First-principles data

Within DFT (PBEsol), Ca4CdSn2 (space group #166) (pressurized to 2 GPa) is found to have a V/N of 29 Å³ per atom.
Fe4Pd3Ni (space group #139) (biaxially strained by -1.6% in the (001) plane) was studied in EAM (force field), where its V/N equals 13 Å³ per atom.
Within hybrid DFT (HSE06), cubic Pb2ScNbO6 is found to have a V/N of 13 Å³ per atom.
Within DFT (r2SCAN), Fe13Ge3 (space group Pm-3m) (-0.75% uniaxial strain along [110]) is found to have a V/N of 12 Å³ per atom.
In6MoO12 (space group #148) was studied in hybrid DFT (HSE06), where its V/N equals 12 Å³ per atom.
Y4Ir7Pb6 (space group Im-3m) was studied in hybrid DFT (HSE06), where its V/N equals 20 Å³ per atom.
Within DFT (PBEsol), Zn7S5SeTe (space group #160) is found to have a V/N of 21 Å³ per atom.
Within DFT (PBEsol), HfTa2C (space group Amm2) is found to have a V/N of 16 Å³ per atom.
Within DFT (PBEsol), CaCrCoC2 (space group #119) (parallel spin alignment) is found to have a V/N of 12 Å³ per atom.
Within CAM-B3LYP, MgAg2SiSe4 (space group I-42m) is found to have a V/N of 26 Å³ per atom.
Hf3Pd4Si4 (space group #71) was studied in DFT (r2SCAN), where its V/N equals 16 Å³ per atom.
Within r2SCAN+rVV10, Cu2SnSe2Te (space group #44) is found to have a V/N of 25 Å³ per atom.